Simulation summary

Crystal & Case & Method & Remark & net charge on that N (Bader partitioning) [e] \\
\hline
N on O's site in amorphous InGaZnO4 (cooled at 270 K/ps) & charge 0, with N bonded to Zn at 1.89 Å, Ga at 1.90 Å, Zn at 2.07 Å, In at 2.23 Å & r2SCAN & a learned potential made the glass & -1.36 \\